| compound | case | method | remark | quadrupole coupling C_Q of ¹⁷O [MHz] |
|---|---|---|---|---|
| amorphous InGaZnO4 of low density (5.53 g/cm³) | O atom (bonded to 2 In and 2 Zn at 1.93 to 2.43 Å), defect-free, quenched sample 1 | HSE06 on r2SCAN geometries | such values missed their lab check; a learned potential made the glass | 1.96 |